With PBEsol, we obtain for Ba2ZrSnO6 in P4/mmm (-1% uniaxial strain along [001]) a me* of 0.32 m_0. With GFN1-xTB (tight binding), we obtain for In₄PAs₃ in I4̄2m, no. 121 a C44 of 19.99 GPa, a polycrystalline Poisson's ratio ν (Hill average) of 0.373, a HV (empirical estimate) of 2.353 GPa, a longitudinal wave velocity of the polycrystalline aggregate of 3.786 km s⁻¹, a polycrystalline shear wave velocity of 1.704 km s⁻¹ and a θD from the mean sound velocity of 189.2 K. Calculations on Cd₃ZnSe₄ in Pc, no. 7 with PBE+D3 (remark: doubtful: it includes the strain energy of another functional's geometry) yield a ΔE relative to the P21 configuration of 2.762 meV atom⁻¹. With PET-OMat-S (machine-learned potential), we obtain for BaAgBi in P6₃/mmc, no. 194 a lowest zone-center optical phonon frequency (negative if imaginary) of 20.89 1/cm. With LDA, we obtain for In₃Ga₂AlP₆ in Cm, no. 8 (+0.75% biaxial strain parallel to (001)) an average volume per atom of 22.4 Å3/atom. Calculations on NbSiC₂ in P3m1, no. 156 (P3m1 chemical order, 12% hetero-pairs) with LDA yield an electronic density of states near the Fermi level (within about 0.4 eV) of 0.252 states/eV per atom. Calculations on CdZn₄SSe₄ in Imm2, no. 44 with PBE yield a unit-cell parameter a of 4.080 angstrom, a unit-cell edge length b of 20.35 angstrom, a unit-cell edge length c of 5.788 angstrom, a density of 4.989 g/cm^3 and an avg. NN distance rNN of 2.454 angstrom. Calculations on Dy₂Fe₂PtSi₅ in Ibam, no. 72 with PBE yield a unit-cell parameter a of 9.524 angstrom, a unit-cell edge length b of 11.85 angstrom and a unit-cell edge length c of 5.519 angstrom.